Calculated properties

a VCoSi(110) slab (F-43m) (11.5 Å film) was studied in DFT-PBE, where its work function equals 4.41 eV.

Within RPBE, a (001)-oriented film of FeB (about 7 Å thick) is found to have a work function of 4.84 eV.

a BaHfZn2(110) slab (P4/mmm) (9.9 Å film) was studied in rev-vdW-DF2, where its work function equals 2.76 eV.

A neutral Bi vacancy in a sheet of BiSbTe3 (20-atom cell) was studied in DFT (LDA) (remark: doubtful), where its work function equals 5.32 eV.

Within DFT-PBEsol, the (001) surface of ZrNi4As2 (P42/mnm) (5.6 Å film) is found to have a work function of 4.54 eV.

The (101) surface of CoNiSi4 (P4/mmm) (9.3 Å film) was studied in DFT-PBE, where its work function equals 5.01 eV.

The (100) surface of BaPtSi3 (I4mm) (8.8 Å film) was studied in DFT (LDA), where its work function equals 3.82 eV.

a WN(10-10) slab (P63mc) (10.0 Å film) was studied in DFT-PBEsol, where its work function equals 4.90 eV. As measured, WN (phase not stated) has a work function of 5 eV (capacitor top electrode material).

The (010) surface of WRuO4 (Cmmm) (13.7 Å film) was studied in DFT-PBEsol, where its work function equals 5.37 eV.

Within revPBE, a TaNbC2(10-10) slab (R-3m) (5.5 Å film) is found to have a work function of 4.01 eV.

A sheet of VSnS4 (P2/m) (2 layers) was studied in DFT (LDA), where its work function equals 6.16 eV.

A (001) film of NbB (about 8 Å thick, with V for the outermost Nb) was studied in DFT (LDA), where its work function equals 4.25 eV.

Within DFT-PBE, a NbW(010) slab (Cmmm) (9.0 Å film) is found to have a work function of 4.60 eV.

Within PW91, a NbV(010) slab (Cmmm) (18.6 Å film) is found to have a work function of 4.52 eV.

Within DFT (LDA), a B2 VMn(110) slab (4.0 Å film) (remark: doubtful) is found to have a work function of 4.83 eV.

Within DFT-r2SCAN, the (110) surface of TiCo2Hg (Fm-3m) (6.4 Å film) is found to have a work function of 4.58 eV.

Within DFT-r2SCAN, a (100)-oriented film of CaPd2As2 (about 9 Å thick (on the ordered crystal's own axes)) is found to have a work function of 4.16 eV.

Within WC, a LaSb2(110) slab (Cmce) (8.9 Å film) is found to have a work function of 3.26 eV.

a W3Mo2(001) slab (C2/m) (14.9 Å film) was studied in DFT-PBEsol, where its work function equals 3.92 eV.

Within DFT-PBE, a PdNiAl3(11-20) slab (P3m1) (8.1 Å film) is found to have a work function of 4.42 eV.

a Ta2CSe(010) slab (Imm2) (4.8 Å film) was studied in DFT-r2SCAN, where its work function equals 4.60 eV.

a rock-salt InN(110) slab (Fm-3m) (8.2 Å film) was studied in DFT-HSE06, where its work function equals 4.61 eV.

Within DFT-PBEsol, the (110) surface of rock-salt TiC (Fm-3m) (4.6 Å film) is found to have a work function of 4.07 eV. In experiments on the (110) surface of TiC (Fm-3m), the work function is 3.7 eV ((110) face).

The (001) surface of aurostibite (AuSb2) (6.8 Å film) was studied in DFT-r2SCAN, where its work function equals 4.67 eV.